Calculated properties

Q: What does hybrid DFT (HSE06) give for the (11-20) surface plane of ordered InP0.75Sb0.25 [No. 160] (8.5 Å thick layer)?
A: The CBM depth below vacuum is 3.70 eV.

Q: What does DFT (LDA) give for the (11-20) surface of AgAsO3 [R-3] (9.8 Å film)?
A: The CBM depth below vacuum is 5.82 eV.

Q: What does DFT (r2SCAN) give for the (100) surface plane of MgCd2S2Se [No. 44] (4.1 Å thick layer)?
A: The CBM depth below vacuum is 3.51 eV.

Q: What does DFT (r2SCAN) give for the (010) surface of Na2AuCoO4 [Amm2] (3.6 Å film) (remark: not the ground state)?
A: The CBM depth below vacuum is 3.06 eV.

Q: What does r2SCAN+rVV10 give for the (10-10) surface plane of iridium trifluoride (IrF3) [No. 167] (5.7 Å thick layer)?
A: The CBM depth below vacuum is 5.81 eV.

Q: What does hybrid DFT (HSE06) give for the (11-20) surface plane of B4P3As [No. 156] (6.5 Å thick layer)?
A: The CBM depth below vacuum is 4.04 eV.

Q: What does DFT (r2SCAN) give for the (001) surface plane of indium tantalate (InTaO4) [No. 12] (6.6 Å thick layer)?
A: The CBM depth below vacuum is 5.72 eV.

Q: What does rev-vdW-DF2 give for a 2D form of ordered HfS1.5Se0.5 [No. 164] (number of layers: 2)?
A: The CBM depth below vacuum is 5.42 eV.

Q: What does DFT (LDA) give for the (100) surface plane of rubidium iridium oxide Rb4IrO4 [No. 87] (16.3 Å thick layer) (remark: not the ground state)?
A: The CBM depth below vacuum is 0.96 eV.

Q: What does MS-PBEl give for a (110) surface slab of lithium chloride (LiCl) (thickness of about 12 Å, with substitution of the outermost Li by Na)?
A: The CBM depth below vacuum is 1.61 eV.

Q: What does HLE16 give for the (110) surface plane of beryllium cadmium selenide BeCdSe2 [No. 122] (4.0 Å thick layer)?
A: The CBM depth below vacuum is 4.14 eV.

Q: What does hybrid DFT (HSE06) give for the (110) surface of CsCl-type CsH [Pm-3m] (13.1 Å film) (remark: doubtful: the cell, or its vacuum, may be too small for this result)?
A: The CBM depth below vacuum is 0.63 eV.

Task: estimate the r2SCAN+D3(BJ)-ATM result for the point defect S_{Se}^0 (site 5 of 5) in a sheet of TiSn4S5Se5 (30-atom host supercell).
Answer: CBM depth below vacuum 5.68 eV

Task: estimate the DFT-PBEsol result for the (010) surface plane of magnesium cadmium mercury telluride MgCd3HgTe5 [No. 8] (4.6 Å thick layer).
Answer: CBM depth below vacuum 3.45 eV

Q: What does hybrid DFT (HSE06) give for the (010) surface of Ag2NiGaF8 [Cmmm] (11.1 Å film) (remark: doubtful)?
A: The CBM depth below vacuum is 7.64 eV.

Q: What does DFT (r2SCAN) give for a (001) surface slab of lead sesquioxide (Pb2O3) (film thickness ~9 Å)?
A: The CBM depth below vacuum is 4.31 eV.

Q: What does DFT-PBEsol give for a (010) surface slab of barium tin chloride Ba3SnCl2 (around 10 Å in thickness, indices relative to the ordered structure's axes, outermost Ba exchanged for Ca)?
A: The CBM depth below vacuum is 3.02 eV.

Q: What does BEEF-vdW give for the (010) surface plane of ordered Hg0.25Zn0.75Te [No. 8] (4.4 Å thick layer)?
A: The CBM depth below vacuum is 3.60 eV.

Task: estimate the DFT (r2SCAN) result for the (010) surface plane of lead cadmium tin telluride PbCdSn2Te4 [No. 12] (6.6 Å thick layer).
Answer: CBM depth below vacuum 4.36 eV

Q: What does DFT (r2SCAN) give for the (110) surface plane of Zn2OS [No. 122] (5.2 Å thick layer)?
A: The CBM depth below vacuum is 3.86 eV.

Task: estimate the hybrid DFT (HSE06) result for the (001) surface plane of lithium oxide (Li2O) [No. 136] (13.8 Å thick layer).
Answer: CBM depth below vacuum 1.36 eV

Q: What does DFT (LDA) give for the (11-20) surface plane of CdAl4As4Se [No. 160] (8.1 Å thick layer)?
A: The CBM depth below vacuum is 4.29 eV.

Task: estimate the r2SCAN+D3(BJ) result for a 2D form of calcium bismuth sulfide CaBi2S4 [No. 166] (number of layers: 2).
Answer: CBM depth below vacuum 4.75 eV

Q: What does r2SCAN+SOC give for the (0001) surface plane of CmCl3 [No. 176] (4.1 Å thick layer)?
A: The CBM depth below vacuum is 3.99 eV.